Calculated properties

DFT (r2SCAN) gives V6MnIn [Pm-3] an interband ε2 (3 eV) of 20 and an interband ε2 (5 eV) of 7.3. DFT (r2SCAN) predicts that VNi6Al [P4/mmm] has a mean interband ε2 from 800 to 2500 nm of 60.